DFT results

cubic AcTiO3 (space group Pm-3m); r2SCAN+rVV10; formation energy from the elements: -3.6 eV per atom
orthorhombic Lu2ZrO5 (space group Cmcm); HSEsol; formation energy from the elements: -3.7 eV per atom
MnP-type NiSi (space group Pnma); r²SCAN; formation energy from the elements: -0.5 eV per atom [experimental value: formation enthalpy = -85.3 kJ/mol (298 K)]
tetragonal La2Pd2In (space group P4/mbm); r²SCAN; formation energy from the elements: -0.9 eV per atom